DFT results

compound; case; method; remark; result
Cl/Si(110); neutral Sn atom on Si's site, 1.25 nm² simulation cell; ωB97M-V//r²SCAN+rVV10; "r2SCAN+rVV10 missed its lab check; includes the strain of a crowded layer"; "E(top layer) − E(layer 6) 0.26 eV; segregation energy from the sixth atomic layer to the second atomic layer, negative if favourable -0.05 eV; E_seg (layer 6 → layer 3), negative if favorable -0.06 eV; fourth-layer segregation energy, referenced to the sixth layer, negative if favourable -0.04 eV"
clean InP(001)-2×4 with mixed dimers; neutral Ga atom on In's site, 2.77 nm² cell; ωB97M-V//r²SCAN+rVV10; r2SCAN+rVV10 missed its lab check; "E(top layer) − E(layer 6) 0.31 eV; segregation energy from the sixth atomic layer to the second atomic layer (a fourfold site next to one cation) (negative if favourable) 0.16 eV; segregation energy from the sixth atomic layer to the second atomic layer (a fourfold site next to two cations) (negative if favourable) 0.26 eV; segregation energy from the sixth atomic layer to the second atomic layer (a threefold site next to one cation) (negative if favourable) 0.18 eV; fourth-layer segregation energy, referenced to the sixth layer, negative if favourable -0.08 eV"
clean AlN (101̄0) facet; neutral Be atom on Al's site, 1.23 nm² simulation cell; rev-vdW-DF2//r²SCAN+rVV10; "r2SCAN+rVV10 missed its lab check; a carrier lies partly on the slab's underside; may include the trapping of the dopant's carrier"; "E(top layer) − E(layer 6) -1.76 eV; E_seg (layer 6 → layer 3), negative if favorable -0.36 eV"
clean AlN(10-10); neutral In atom on Al's site, 1.23 nm² cell; RPBE//r²SCAN+rVV10; r2SCAN+rVV10 missed its lab check; "E(top layer) − E(layer 6) -0.88 eV; segregation energy from the sixth atomic layer to the second atomic layer, negative if favourable -0.03 eV; E_seg (layer 6 → layer 3), negative if favorable -0.17 eV; fourth-layer segregation energy, referenced to the sixth layer, negative if favourable -0.03 eV"
H/Ge(110); neutral Sn atom on Ge's site, 1.36 nm² simulation cell; ωB97M-V//r²SCAN+rVV10; r2SCAN+rVV10 missed its lab check; "E(top layer) − E(layer 6) 0.05 eV; segregation energy from the sixth atomic layer to the second atomic layer, negative if favourable -0.05 eV; E_seg (layer 6 → layer 3), negative if favorable -0.01 eV; fourth-layer segregation energy, referenced to the sixth layer, negative if favourable -0.01 eV"
Cl/Si(110); neutral Sb atom on Si's site, 1.25 nm² simulation cell; RPBE//r²SCAN+rVV10; "r2SCAN+rVV10 missed its lab check; includes the strain of a crowded layer"; "E(top layer) − E(layer 6) -0.16 eV; segregation energy from the sixth atomic layer to the second atomic layer, negative if favourable 0.12 eV; E_seg (layer 6 → layer 3), negative if favorable 0.04 eV; fourth-layer segregation energy, referenced to the sixth layer, negative if favourable 0.00 eV; segregation energy from the sixth atomic layer to the top atomic layer, with that site's Cl gone to the gas as ½ Cl2 (negative if favourable) -0.39 eV"
clean GaAs (110) facet; neutral Zn atom on Ga's site, 1.35 nm² simulation cell; HSE06-D3(BJ)//r²SCAN+rVV10; "r2SCAN+rVV10 missed its lab check; its electronic state is in doubt"; "E(top layer) − E(layer 6) -0.30 eV; segregation energy from the sixth atomic layer to the second atomic layer, negative if favourable 0.01 eV; E_seg (layer 6 → layer 3), negative if favorable -0.03 eV; fourth-layer segregation energy, referenced to the sixth layer, negative if favourable -0.02 eV"